PBEsol predicts that TiNi2In (Fm-3m) has a DOS within ~0.2 eV of EF of 0.860 states/eV per atom and an average electron speed at the Fermi level of 2.881 10⁵ m/s.
PBEsol gives Ta2NbN3 (P-62m) (+1.5% shear strain between [1-100] and [11-20]) an average nearest-neighbour interatomic distance of 2.080 Å, a minimum first-shell distance around N of 2.041 Å and a maximum first-shell bond length around nitrogen of 2.157 Å.
HSE06 gives trigonal Mg4Sb2O9 (P-3c1) a calculated VBM–CBM gap of 4.4 eV.
r²SCAN predicts that monoclinic Ta5NbN6 (Cm) (+3% uniaxial strain along [100], other dimensions held) has a calculated VBM–CBM gap of 0.0 eV.
revTPSS predicts that tetragonal CoCu2In (P4/mmm) has a calculated VBM–CBM gap of 0.0 eV.
r2SCAN+D3(BJ) predicts that rhombohedral Si2O3H2 (R-3) (+1.2% uniaxial strain along [0001]) (remark: doubtful) has a hole conductivity effective mass (directional harmonic mean) of 6.005 m_e.
Experiment gives unstrained BaTiO3 (P4mm) an electronic permittivity of 5.8 (from n squared), a refractive index of 2.4 (average index) and a size of the birefringence of 0.056 (single crystal, at 546 nm, 298 K). PBE predicts that tetragonal BaTiO3 (-3% uniaxial strain along [001], other dimensions held) has a min. optical phonon freq. at Γ (imag. as negative) of -146.9 cm⁻¹, a mean clamped-ion dielectric constant of 6.081, a directionally averaged long-wavelength refractive index of 2.466 and an extraordinary minus ordinary refractive index of -0.172.
PBEsol predicts that orthorhombic ordered Sn0.5Ge0.5O2 (Cmmm) (-1% biaxial strain in the (001) plane) has a strain energy per atom of 2.552 meV atom⁻¹ and a half-trace of the in-plane stress tensor (compression negative) of -3.461 GPa.